First-principles data

Task: estimate the MEAM (force field) result for NiCo3 (I4/mmm).
Answer: lowest optical phonon at the zone centre (negative if imaginary) 149.7 cm⁻¹

Task: estimate the DFT-PBEsol result for NaKRbSb (P-6m2).
Answer: lowest optical phonon at the zone centre (negative if imaginary) 37.83 cm⁻¹

Q: What does PET-OMat-S+D3(BJ) (machine-learned potential) give for HgCuNaSiS4 (I-4)?
A: The lowest optical phonon at the zone centre (negative if imaginary) is 37.83 cm⁻¹.

Q: What does MACE-MPA-0 (machine-learned potential) give for Ca3La6BC2Ga3 (C2/m)?
A: The lowest optical phonon at the zone centre (negative if imaginary) is -31.15 cm⁻¹.

Q: What does PET-MAD-S 1.6 (machine-learned potential) give for Al2Au2Y (I4/mmm)?
A: The lowest optical phonon at the zone centre (negative if imaginary) is 71.25 cm⁻¹.

Task: estimate the PET-OMAD-S (machine-learned potential) result for NbHfCGe (P-3m1).
Answer: lowest optical phonon at the zone centre (negative if imaginary) 71.17 cm⁻¹

Q: What does PET-MAD-S 1.6 (machine-learned potential) give for ZnCd4S5 (R3m)?
A: The lowest optical phonon at the zone centre (negative if imaginary) is 28.04 cm⁻¹.

Task: estimate the DFT-PBEsol result for Ga3Al3Sb4As2 (P3m1).
Answer: lowest optical phonon at the zone centre (negative if imaginary) 30.62 cm⁻¹

Q: What does DFT-PBEsol give for Zn3CuBa (Pm-3m)?
A: The lowest optical phonon at the zone centre (negative if imaginary) is -42.41 cm⁻¹.

Q: What does DFT-HSE06 give for Sr4CaZn (P4/mmm)?
A: The lowest optical phonon at the zone centre (negative if imaginary) is 38.31 cm⁻¹.

Task: estimate the DFT-PBEsol result for rubidium uranate (Rb2UO4) (Cmmm).
Answer: lowest optical phonon at the zone centre (negative if imaginary) 47.56 cm⁻¹, mean electronic relative permittivity 2.946 and long-wavelength refractive index (mean over directions) 1.716

Q: What does EAM (force field) give for Fe8PtPdCo2 (C2/m)?
A: The lowest optical phonon at the zone centre (negative if imaginary) is 73.37 cm⁻¹.

Q: What does PET-MAD-S 1.6 (machine-learned potential) give for In3Ag8Sb (R3m)?
A: The lowest optical phonon at the zone centre (negative if imaginary) is -44.22 cm⁻¹.

Task: estimate the PET-OMAD-S (machine-learned potential) result for Ta2TiGeC4 (R3m).
Answer: lowest optical phonon at the zone centre (negative if imaginary) 63.01 cm⁻¹

Q: What does PET-OMat-S (machine-learned potential) give for Hg2SnPbSe4 (R3m)?
A: The lowest optical phonon at the zone centre (negative if imaginary) is -49.45 cm⁻¹.

Task: estimate the DFT (LDA) result for AlGaIr4Fe2 (P4/mmm).
Answer: lowest optical phonon at the zone centre (negative if imaginary) 85.62 cm⁻¹

Task: estimate the PET-OMAD-S (machine-learned potential) result for Pb3GeS3Se (R3m).
Answer: lowest optical phonon at the zone centre (negative if imaginary) -61.63 cm⁻¹

Task: estimate the Stillinger-Weber (force field) result for Zn2Cd2SeTe3 (P-4m2).
Answer: lowest optical phonon at the zone centre (negative if imaginary) 56.00 cm⁻¹

Q: What does DFT-PBEsol give for Ba2NaO6Br (Fm-3m)?
A: The lowest optical phonon at the zone centre (negative if imaginary) is 103.3 cm⁻¹ and the birefringence (extraordinary less ordinary index) is 0.000.

Q: What does MACE-MPA-0 (machine-learned potential) give for GaNi2RhSc4 (R-3m)?
A: The lowest optical phonon at the zone centre (negative if imaginary) is 80.97 cm⁻¹.

Task: estimate the WC result for PdK2F3Cl (Amm2).
Answer: lowest optical phonon at the zone centre (negative if imaginary) 75.16 cm⁻¹

Task: estimate the DFT-PBEsol result for Cd3MgSSe3 (P3m1).
Answer: lowest optical phonon at the zone centre (negative if imaginary) 27.25 cm⁻¹

Task: estimate the SevenNet-0 (machine-learned potential) result for PbBF5 (Pmn2_1).
Answer: lowest optical phonon at the zone centre (negative if imaginary) -58.77 cm⁻¹

Task: estimate the SevenNet-0 (machine-learned potential) result for Ni8Pt2Fe (C2/m).
Answer: lowest optical phonon at the zone centre (negative if imaginary) 78.71 cm⁻¹